Computed values

Bi6Cu5O12 [P-1, No. 2]
functional: r2SCAN+U+rVV10
cell volume per atom: 15.4 Å3/atom

Cu16ZnGa15Se16S15I [P1, No. 1]
functional: r2SCANh
cell volume per atom: 20.4 Å3/atom

YbGa7Al7SiAs16 [C2, No. 5]
functional: HSE06
cell volume per atom: 23.5 Å3/atom

Mg24Zn7RuO32 [Pm-3m]
functional: r2SCAN
cell volume per atom: 9.4 Å3/atom

SrSnTe2 [Pmn21]
functional: r2SCAN
cell volume per atom: 35.8 Å3/atom

HgIn14Ge6S28 [P-1, No. 2]
functional: r2SCANh
cell volume per atom: 23.4 Å3/atom

Ta8W8PtC8N7 [P-6m2, No. 187]
functional: r2SCAN
cell volume per atom: 10.9 Å3/atom

BaSc2Zr2C3 [P21/m, No. 11]
functional: PBEsol
cell volume per atom: 21.5 Å3/atom